Compound; System; Theory; Remark; Result
gaseous OsO3; name: osmium trioxide; B2GP-PLYP-D3(BJ)//ωB97X-D3(BJ); "not checked against measurements; spin-contaminated"; adiabatic ionization energy 11.38 eV
gaseous CF2ICFI; -; ωB97M-V//ωB97X-D3(BJ); not checked against measurements; adiabatic ionization energy 8.10 eV
gaseous NiClBr; name: bromochloronickel; r2SCAN-D4//ωB97X-D3(BJ); "not checked against measurements; a ground state's spin is unsure"; adiabatic ionization energy 10.47 eV
gaseous AlH(iBu); name: hydrido(isobutyl)aluminium; B2GP-PLYP-D3(BJ)//ωB97X-D3(BJ); -; adiabatic ionization energy 6.14 eV
gaseous CoMe2; name: dimethylcobalt; CCSD(T)//ωB97X-D3(BJ); not checked against measurements; "adiabatic ionization energy 7.66 eV; adiabatic electron affinity 1.47 eV; anion vertical detachment energy 1.32 eV"
gaseous BH(SMe); name: hydrido(methanethiolato)boron; ωB97M-V//ωB97X-D3(BJ); not checked against measurements; adiabatic ionization energy 7.02 eV
gaseous SiFClBr; name: bromochlorofluorosilyl radical; CCSD(T)//ωB97X-D3(BJ); -; adiabatic ionization energy 7.99 eV
gaseous Hf(OMe)3(NCMe); name: (acetonitrile)trimethoxohafnium; ωB97M-V//ωB97X-D3(BJ); not checked against measurements; adiabatic ionization energy 4.54 eV
gaseous SnF4(CO); name: carbonyltetrafluorotin; r2SCAN-D4//ωB97X-D3(BJ); "not checked against measurements; DFT may falsely share the charge between the ion's pieces"; adiabatic ionization energy (the cation is in loosely held pieces) 11.94 eV
gaseous Al(NH2)3; name: triamidoaluminium; CCSD(T)//ωB97X-D3(BJ); not checked against measurements; adiabatic ionization energy 9.04 eV
gaseous Al(nPr)Cl; name: chloro(propyl)aluminium; ωB97M-V//ωB97X-D3(BJ); -; adiabatic ionization energy 6.43 eV
gaseous SCl2; name: sulfur dichloride; ωB97M-V//ωB97X-D3(BJ); -; "adiabatic ionization energy 9.43 eV; adiabatic electron affinity 1.95 eV"
gaseous CdCl2; name: cadmium dichloride; PBE0-D3(BJ)//ωB97X-D3(BJ); not checked against measurements; "adiabatic ionization energy 11.09 eV; vertical electron affinity 0.64 eV; adiabatic electron affinity 1.53 eV; anion vertical detachment energy 2.61 eV"
gaseous c-C4HF7; name: heptafluorocyclobutane; B2GP-PLYP-D3(BJ)//ωB97X-D3(BJ); not checked against measurements; "adiabatic ionization energy (the cation is rearranged) 11.08 eV; adiabatic electron affinity (the anion is much stretched) 0.35 eV; anion vertical detachment energy (the anion is much stretched) 3.04 eV"
gaseous IrOF; name: fluorooxoiridium; B2GP-PLYP-D3(BJ)//ωB97X-D3(BJ); "not checked against measurements; spin-contaminated"; adiabatic ionization energy 10.81 eV
gaseous SeO3; name: selenium trioxide; PBE0-D3(BJ)//ωB97X-D3(BJ); not checked against measurements; "adiabatic ionization energy 12.37 eV; vertical electron affinity 1.57 eV; anion vertical detachment energy 4.25 eV"
gaseous CoCp(CO)2; name: dicarbonyl(cyclopentadienyl)cobalt; ωB97M-V//ωB97X-D3(BJ); "unsure, as CCSD(T) disagrees; the double hybrid and the other functionals disagree; may be wrong, to judge by measurements"; adiabatic ionization energy 6.85 eV
gaseous CBr3I; name: tribromoiodomethane; r2SCAN-D4//ωB97X-D3(BJ); "not checked against measurements; the ion is at best metastable"; adiabatic ionization energy (the cation is rearranged) 9.26 eV
gaseous Ru(CO)3(N2); name: tricarbonyl(dinitrogen)ruthenium; ωB97M-V//ωB97X-D3(BJ); "not checked against measurements; unsure, as CCSD(T) disagrees"; adiabatic ionization energy 7.01 eV
gaseous pyrimidine; -; B2GP-PLYP-D3(BJ)//ωB97X-D3(BJ); not checked against measurements; adiabatic ionization energy (the cation is rearranged) 9.32 eV
gaseous ZnEtI; name: ethyliodozinc; B2GP-PLYP-D3(BJ)//ωB97X-D3(BJ); not checked against measurements; "adiabatic ionization energy 9.08 eV; adiabatic electron affinity 0.39 eV"
gaseous Ir(OAc); name: (acetato)iridium; ωB97M-V//ωB97X-D3(BJ); "not checked against measurements; a ground state's spin is unsure"; "adiabatic ionization energy 7.61 eV; vertical electron affinity 1.13 eV; adiabatic electron affinity (the anion is rearranged) 1.75 eV; anion vertical detachment energy (the anion is rearranged) 2.19 eV"
gaseous V(SiH3)Cl3; name: trichloro(silyl)vanadium; CCSD(T)//ωB97X-D3(BJ); not checked against measurements; "adiabatic ionization energy (the cation is rearranged) 7.67 eV; vertical electron affinity 2.83 eV; adiabatic electron affinity 3.41 eV"
gaseous CoOI2; name: diiodooxocobalt; ωB97M-V//ωB97X-D3(BJ); "not checked against measurements; a ground state's spin is unsure"; "adiabatic ionization energy (the cation is rearranged) 8.20 eV; adiabatic electron affinity 4.62 eV"